Calculated properties

Co2PAs2Cl in P21
functional: SevenNet-0 (machine-learned potential)
bulk modulus: 93 GPa

B2 PdCu in Pm-3m
functional: DFT-PBEsol
bulk modulus: 185 GPa

pyrite platinum diphosphide
functional: DFT-r2SCAN
bulk modulus: 193 GPa

Zr4SiO10 in No. 166
functional: SevenNet-l3i5 (machine-learned potential)
bulk modulus: 235 GPa

ScTaFe2 in No. 225, with the lattice vectors of TiTaFe2
functional: DFT-PBEsol
bulk modulus: 246 GPa

ordered GaP0.2As0.8 in No. 119
functional: MACE-MPA-0 (machine-learned potential)
bulk modulus: 69 GPa

BiRuO3 in No. 161
functional: CHGNet 0.3.0 (machine-learned potential)
remark: doubtful: it relaxed to a cell whose proportions differ from the given one's by over 8%
bulk modulus: 127 GPa

Fe9NiPtPd in No. 6
functional: PET-OMat-S (machine-learned potential)
bulk modulus: 142 GPa

PbGa5P4 in No. 160
functional: SevenNet-0 (machine-learned potential)
bulk modulus: 54 GPa

NbTaC in R3m
functional: SevenNet-0 (machine-learned potential)
bulk modulus: 235 GPa

Fe4CoO5 in No. 139
functional: MACE-MPA-0 (machine-learned potential)
bulk modulus: 183 GPa

AuCd in No. 221, with the lattice vectors of AuZn
functional: PET-OMat-S (machine-learned potential)
bulk modulus: 237 GPa